DFT results

According to r2SCAN+rVV10, an aluminum antimonide (110)/sodium bromide (100) junction has a work of separation of 0.262 J m⁻², a minimum interfacial distance of 2.61 Å and a dipole potential step across the interface of 1.35 eV.

According to r2SCAN+rVV10, a TiP2S6(110)/CaIn2P2(0001) junction has a work of separation of 0.863 J m⁻², a minimum interfacial distance of 2.50 Å and a dipole potential step across the interface of 0.777 eV.

According to r2SCAN+rVV10, Cmcm BaPdS2(010) on Pnnm OsSb2(010) has a work of separation of 0.423 J m⁻², a minimum interfacial distance of 2.70 Å and a dipole potential step across the interface of -1.53 eV.

According to r2SCAN+rVV10, a Ru2B3(10-10)/Sr2Ru3O10(100) junction has a work of separation of 3.09 J m⁻², a minimum interfacial distance of 1.29 Å and a contact potential difference Φ(Ru2B3) − Φ(Sr2Ru3O10) of 0.927 eV.

According to r2SCAN+rVV10, a strontium titanate (110)/strontium pyroniobate (010) junction has a work of separation of 1.10 J m⁻², a minimum interfacial distance of 2.39 Å and a dipole potential step across the interface of 0.100 eV.

At the r2SCAN+rVV10 level, a silver pertechnetate (001)/antimony telluride (0001) junction shows a work of separation of 0.333 J m⁻², a minimum interfacial distance of 3.06 Å and a dipole potential step across the interface of 0.893 eV.

According to r2SCAN+rVV10, P63/mmc TaS2(0001) on I-42m Cu2HgGeS4(001) (remark: this method failed a lab check: work of separation) has a work of separation of 0.499 J m⁻².

At the r2SCAN+rVV10 level, a vanadium monoboride (111)/copper(100) junction, coincidence cell 2 shows a work of separation of 3.78 J m⁻², a minimum interfacial distance of 1.99 Å and a contact potential difference Φ(VB) − Φ(Cu) of 0.0452 eV.

According to r2SCAN+rVV10, a tungsten trioxide (001)/triclinic HZO(001) [baddeleyite (001)] junction has a work of separation of 1.08 J m⁻², a minimum interfacial distance of 2.09 Å and a dipole potential step across the interface of -0.392 eV.

According to r2SCAN+rVV10, a Co2MnSn(110)/gadolinium antimonide (100) junction, coincidence cell 2 has a work of separation of 1.67 J m⁻², a minimum interfacial distance of 2.56 Å and a contact potential difference Φ(Co2MnSn) − Φ(GdSb) of 0.479 eV.

According to r2SCAN+rVV10, a cubic cadmium sulfide (111)B/chromia(0001) junction, coincidence cell 2 has a work of separation of 0.983 J m⁻², a minimum interfacial distance of 2.22 Å and a dipole potential step across the interface of 0.208 eV.

At the r2SCAN+rVV10 level, a gold(111)/calcium monophosphide (10-10) junction (remark: this method failed a lab check: work of separation) shows a work of separation of 1.88 J m⁻².

According to r2SCAN+rVV10, Pnma GdAlO3(001) on I-42d CuGaS2(110), fit 2 has a work of separation of 1.42 J m⁻², a minimum interfacial distance of 1.90 Å and a dipole potential step across the interface of -0.870 eV.

According to r2SCAN+rVV10, a titanium diselenide (0001)/copper germanium sulfide (010) junction (remark: this method failed a lab check: work of separation) has a work of separation of 0.229 J m⁻².

At the r2SCAN+rVV10 level, a sodium yttrium sulfide (10-14)/tungsten diselenide (0001) junction shows a work of separation of 0.321 J m⁻², a minimum interfacial distance of 3.54 Å and a dipole potential step across the interface of 0.00959 eV.

According to r2SCAN+rVV10, a tellurium(10-10)/AlInAs2(001) [zincblende (100)] junction has a work of separation of 0.714 J m⁻², a minimum interfacial distance of 2.66 Å and a dipole potential step across the interface of 0.205 eV.